Calculated properties

| Crystal | Case | Functional | Remark | ΔH(298 K) relative to separated reactants [kJ mol⁻¹] |
|---|---|---|---|---|
| the reactant complex of the gas-phase protolysis Al(CH3)(OH)2 + H2O → Al(OH)3 + CH4 | singlet | r2SCAN-D4//ωB97X-D3(BJ) | not checked against measurements | -82.7 |
| product complex of the gas-phase ligand exchange Nb((CH3)3CN)(N(CH3)2)3 + SiH(CH3)3 → NbH((CH3)3CN)(N(CH3)2)2 + Si(CH3)3(N(CH3)2) | spin singlet | ωB97M-V//ωB97X-D3(BJ) | not checked against measurements | -10.8 |
| reactant complex of the gas-phase abstraction Rh(Me-amd)(CO)2 + Cl → Rh(CH3NC(CH3)NCH2)(CO)2 + HCl | doublet; Me-amd: N,N'-dimethylacetamidinate | ωB97M-V//ωB97X-D3(BJ) | not checked against measurements | -185.2 |
| product complex of the gas-phase ligand exchange Rh(Me-amd)(CO)2 + Si2H6 → RhH(CO)2 + CH3NC(CH3)N(CH3)SiH2SiH3 | singlet; Me-amd: N,N'-dimethylacetamidinate | r2SCAN-D4//ωB97X-D3(BJ) | not checked against measurements | -33.6 |
| the reactant complex of the gas-phase ligand exchange NiH(tmeda)Cl + BH3 → NiH2(tmeda) + BH2Cl | triplet; tmeda: tetramethylethylenediamine | PW6B95-D3(BJ)//ωB97X-D3(BJ) (ωB97X-V for some structures) | not checked against measurements; a ground state's spin is unsure | -195.0 |
| the reactant complex of the gas-phase protolysis W(OH)F5 + H2O → W(OH)2F4 + HF | singlet | PBE0-D3(BJ)//ωB97X-D3(BJ) | not checked against measurements | -47.5 |
| Hf(C2H5)I3···Zn(C2H5)I product complex formed by gas-phase ligand exchange between HfI4 and Zn(C2H5)2 | spin singlet | ωB97M-V//ωB97X-D3(BJ) | not checked against measurements | -65.8 |
| reactant complex of the gas-phase ligand exchange Mo((CH3)3CN)2Cl2 + AlH3 → MoH((CH3)3CN)2Cl + AlH2Cl | spin singlet | PBE0-D3(BJ)//ωB97X-D3(BJ) | not checked against measurements | -126.2 |